{"compound": "MgLaIrGe2", "space_group": "I-4m2", "system": "(100) surface, 12.5 Å film", "method": "r2SCAN+SOC", "work function φ [eV]": 3.63}
{"compound": "HfScP2 (10-10)", "space_group": "R-3m, rhombohedral", "system": "5.3 Å film", "method": "r2SCAN+SOC", "work function φ [eV]": 4.23}